r2SCAN predicts that the H<sub>F</sub> defect (4-fold site) in rhombohedral Na<sub>2</sub>ScAgF<sub>6</sub> (space group R3) (1 in every 24 substituted) has a substitution energy of 4.40 eV.

PBEsol predicts that orthorhombic AgHS (space group Ama2) (remark: doubtful: it relaxed to a cell whose proportions differ from the given one's by over 8%) has a calculated widest gap near the Fermi level of 1.036 eV and a calculated gap between filled and empty levels of 1.036 eV.

MACE-MPA-0 (machine-learned potential) gives the (110) surface of Sc3PtNi2 (space group P4/mmm) (9.0 Å film) a surface energy of 1.07 J/m2.

HSEsol gives cubic AgZn<sub>4</sub>In (space group F-43m) (remark: doubtful) a density of states within about 0.4 eV of the Fermi level of 0.301 states/eV per atom.

r2SCAN predicts that Ti substituting for Ta (site 1 of 2) in Ta4W5Mo (space group P4/mmm) (1 in 16) has a density of states within about 0.4 eV of the Fermi level of 0.623 states/eV per atom.

HISS gives the monoclinic CdHgZnSe<sub>3</sub> (010) surface (space group Cm) (film 6.3 angstroms in thickness) a calculated band gap of 2.47 eV.

PET-MAD-S 1.6 (machine-learned potential) gives Ta3NbV6Si6 (space group Amm2) a formation energy of -0.64 eV/atom.

LDA predicts that the Vac<sub>Cu</sub> (q = 0) defect (site 3 of 3) in monoclinic NiCu<sub>3</sub> (space group C2/m) (supercell size: 32 atoms, chemical potential limit: Cu-rich) (remark: doubtful: it includes the strain energy of another functional's geometry) has a formation energy of 1.73 eV.

HISS gives tetragonal YGeS (space group I4/mmm) a calculated band gap of 0.00 eV.

AM05 predicts that Sb substituting for Bi (site 1 of 2) in MnBi2GeS6 (space group R3) (1 in 6) (remark: not the ground state; doubtful: it includes the strain energy of another functional's geometry) has a substitution energy of 1.41 eV.

LDA (VWN) gives Rh2AgSi (space group P4/mmm) a calculated band gap of 0.00 eV.

HSE06 gives the Vac<sub>O</sub> (q = 0) defect (site 3 of 4) in monoclinic TiGe<sub>3</sub>O<sub>8</sub> (space group P2/m) (cell size N<sub>atoms</sub> = 48) a calculated widest gap near the Fermi level of 1.859 eV and a calculated gap between filled and empty levels of 1.859 eV.

r2SCAN+D3(BJ) predicts that a 2D form of monoclinic UB<sub>2</sub>O<sub>6</sub> (space group C2/c) (1-layer-thick film) has a mean distance to the nearest neighbour of 1.479 Å, a height between the outermost atoms of 3.514 Å, a lattice constant a of 4.213 Å and a lattice constant b of 12.64 Å.

PBEsol gives Fe2Co2Ge (space group R-3m) a magnetic moment of 1.47 μB/atom.

HISS gives the trigonal Pt<sub>3</sub>Cu<sub>2</sub> (10-10) surface (space group P-3m1) (film 7.0 angstroms in thickness) a density of states within about 0.2 eV of the Fermi level of 0.458 states/eV per atom.

HSE06 gives triclinic Mg<sub>4</sub>ZnSTe<sub>3</sub>Se (space group P1) an onset of strong absorption (10 per μm) of 4.106 eV, a reflectance at 589 nm of 16.38 %, a refractive index at 589 nm of 2.360, an extinction coefficient at 589 nm of 0.000, a refractive index at 193 nm of 2.175 and an extinction coefficient at 193 nm of 1.906.